First-principles data

Ru-on-Ru(10-15) thermal ALD with the Ru(acac)2(CO)<sub>2</sub> half-cycle followed by the N<sub>2</sub>H<sub>4</sub> half-cycle, doses: 10 Pa for 2 s then 100 Pa for 10 s, with 5 s purges, acac: acetylacetonate by a mean-field microkinetic model on r2SCAN+rVV10//rev-vdW-DF2 (worse than guessing on published processes) (remark: this model missed its lab check; every site acts as a step edge in the model; the precursor already loosens a ligand as it lands; the model has no sink for the precursor's carbon, so any that stays limits growth; self-limited growth, with solid C favoured) → net Ru growth per cycle at 400 °C 0.21 atoms/nm²
thermal ALD of RuSi using RuH<sub>2</sub>(PF<sub>3</sub>)<sub>4</sub> followed by SiHCl<sub>3</sub> and then H<sub>2</sub> on Ru/Si-terminated CsCl-type RuSi(110), doses: 10 Pa for 2 s then 100 Pa for 10 s then 100 Pa for 10 s, with 5 s purges by a mean-field microkinetic model on RPBE//rev-vdW-DF2 (worse than guessing on published processes) (remark: this model missed its lab check; growth from the precursor alone may be false; some by-products' volatility is assumed; no growth of RuSi; that may be false, as this functional puts deposition too far uphill) → net Ru growth per cycle at 100 °C 0.00 atoms/nm², net Si growth per cycle at 100 °C 0.00 atoms/nm², net Ru growth per cycle at 200 °C 0.00 atoms/nm², net Si growth per cycle at 200 °C 0.00 atoms/nm², net Ru growth per cycle at 300 °C 0.00 atoms/nm², net Si growth per cycle at 300 °C 0.00 atoms/nm²